Experiment gives Mg2Ge (Fm-3m) a Debye temperature of 492 K (single crystal, from elastic constants). With PBEsol, we obtain for antifluorite Mg2Ge (space group Fm-3m) a speed of sound (longitudinal, polycrystalline) of 5.947 km s⁻¹, a transverse acoustic velocity v_T in polycrystalline form of 3.721 km s⁻¹ and a Debye temperature Θ_D from the average sound velocity of 439.3 K.
Experimentally, Ni (Fm-3m) has a longitudinal speed of sound of 5630 m/s (from measured elastic properties), a transverse speed of sound of 3 km/s (approximate) and a Debye temperature of 375 K (fcc). Calculations on cubic nickel (Ni) (space group Fm-3m) with EAM (force field) yield a speed of sound (longitudinal, polycrystalline) of 5.730 km s⁻¹, a transverse acoustic velocity v_T in polycrystalline form of 3.092 km s⁻¹ and a Debye temperature Θ_D from the average sound velocity of 463.4 K.